Simulation summary

Formula & Symmetry & System & Method & Remark & Result \\
\hline
Ag$_2$CdP$_2$S$_6$ & C2/c, monoclinic & sheet, 2 layers & HSE06+D3 & - & electron effective mass 0.21 m_0 \\
Ta$_2$W$_3$ & R-3m, rhombohedral & neutral V$_\text{W}$ (next to 4 Ta and 4 W), 35-atom cell, Ta-rich & vdW-DF3-opt1 & doubtful: it includes the strain energy of another functional's geometry & formation energy E$_f$ 4.12 eV \\